α-As2Se3, point defect Cl(i) | DD-RSH-CAM | distance from the Cl atom to its nearest neighbour, As (charge +1) 2.14 Å | distance from the Cl atom to its nearest neighbour, As (charge -1) 2.47 Å